optB88-vdW predicts that a (100) film of IrPtSi2 (about 7 Å thick (on the ordered crystal's own axes), with Ru for the outermost Ir) has a near-Fermi-level density of states (DOS, window half-width ≈ 0.2 eV) of 0.562 states/eV per atom.